Formula  Space group  Case  Functional  ΔE$_{f}$ [eV]
Mn-Ir compound Mn$_{3}$Ir$_{5}$  Cmmm, No. 65  neutral V$_{Ir}$ center, Ir-rich  r2SCAN  1.80
platinum tin antimonide (PtSnSb)  P2/m, No. 10  neutral V$_{Sb}$ center, Sb-rich  r2SCAN  2.76
actinium gallium oxide (AcGaO$_{3}$)  Pm$\bar{3}$m, No. 221  neutral V$_{O}$ center, O-rich  HSE06  5.41
Sr2TaN3  C2/c  neutral Ta vacancy, Ta-rich  r2SCANh  7.24
terbium bismuth selenide (TbBiSe$_{3}$)  R3m, No. 160  neutral V$_{Se}$ center, Se-rich  r2SCAN+D4  2.18
thallium indium sulfide (TlIn$_{3}$S$_{5}$)  C2/m, No. 12  neutral V$_{S}$ center, S-rich  r2SCAN+rVV10  2.16
manganese titanium oxide (Mn$_{2}$Ti$_{3}$O$_{8}$)  C2/m, No. 12  neutral V$_{O}$ center, O-rich  r2SCAN  5.47
gadolinium ruthenium oxide (Gd$_{2}$Ru$_{2}$O$_{7}$)  Fd$\bar{3}$m, No. 227  neutral V$_{O}$ center, O-rich  r2SCAN+U  3.84
zinc vanadium nitride (Zn$_{2}$VN$_{3}$)  Cmc2$_{1}$, No. 36  neutral Vac$_{Zn}$ center, Zn-rich  r2SCAN  4.77
scandium gallium oxide (ScGaO$_{3}$)  C2/m, No. 12  neutral V$_{O}$ center, O-rich  HSE06  4.67
lanthanum cadmium selenide (La$_{2}$CdSe$_{4}$)  Fd$\bar{3}$m, No. 227  neutral V$_{Se}$ center, Se-rich  r2SCAN+rVV10  2.90
potassium iridium oxide (K$_{2}$Ir$_{3}$O$_{8}$)  C2/m, No. 12  neutral V$_{O}$ center, O-rich  r2SCAN  2.67
thallium platinum sulfide (Tl$_{2}$Pt$_{5}$S$_{6}$)  P2$_{1}$/c, No. 14  neutral V$_{S}$ center, S-rich  r2SCAN  2.88
strontium nickel tantalum oxide (Sr$_{2}$NiTaO$_{6}$)  I4/m, No. 87  neutral V$_{O}$ center, O-rich  r2SCAN  2.02
gadolinium lutetium oxide (GdLu$_{3}$O$_{6}$)  Ibca, No. 73  neutral V$_{Gd}$ center, Gd-rich  r2SCAN  13.55
silver cadmium indium sulfide (AgCdInS$_{3}$)  C222$_{1}$, No. 20  neutral V$_{Ag}$ center, Ag-rich  r2SCAN+rVV10  1.16
Y4Fe3Al16  Pm  neutral Fe vacancy, Fe-rich  r2SCAN  0.15
Be1 Cu2 Ge1 Te4  I$\bar{4}$, No. 82  neutral V$_{Te}$ center, Te-rich  HSE06  1.97
potassium zinc arsenide (KZnAs)  P4/nmm, No. 129  neutral V$_{Zn}$ center, Zn-rich  r2SCAN  1.41
lithium mercury aluminum selenide (LiHg$_{2}$AlSe$_{4}$)  I$\bar{4}$, No. 82  neutral V$_{Hg}$ center, Hg-rich  r2SCAN+rVV10  2.40
Ba2Sc2O5  Pbam  neutral Ba vacancy, Ba-rich  r2SCAN  8.55
orthorhombic BaSiO$_{3}$  -  neutral V$_{O}$ center, O-rich  r2SCAN  5.70
Au-Zn compound Au$_{7}$Zn  Fm$\bar{3}$m, No. 225  neutral V$_{Zn}$ center, Zn-rich  r2SCAN  0.81
α-Nb$_{2}$C  Pnma, No. 62  neutral V$_{C}$ center, C-rich  r2SCAN  3.18
As1 In1 Te1 Zn1  Pmn2$_{1}$, No. 31  neutral V$_{Zn}$ center, Zn-rich  r2SCAN+rVV10  2.38
Zr-Au-In compound ZrAuIn  F$\bar{4}$3m, No. 216  neutral V$_{In}$ center, In-rich  r2SCAN+rVV10  4.05
scandium iridium oxide (Sc$_{2}$Ir$_{2}$O$_{7}$)  Fd$\bar{3}$m, No. 227  neutral V$_{O}$ center, O-rich  r2SCAN  3.19
Cd1 Cu2 Ge1 S3 Te1  Cm, No. 8  neutral V$_{Cu}$ center, Cu-rich  r2SCAN  0.36
Cu3 Ga3 Se2 Te4  C2, No. 5  neutral V$_{Cu}$ center, Cu-rich  r2SCAN  0.11
holmium rhodium antimonide (Ho$_{6}$RhSb$_{2}$)  P$\bar{6}$2m, No. 189  neutral V$_{Sb}$ center, Sb-rich  r2SCAN+rVV10  4.38
Se1 Te2 Zn3  Cc, No. 9  neutral V$_{Zn}$ center, Zn-rich  r2SCAN+rVV10  2.71
zinc aluminum selenide (Zn$_{3}$Al$_{2}$Se$_{6}$)  C2, No. 5  neutral V$_{Se}$ center, Se-rich  r2SCAN+rVV10  3.44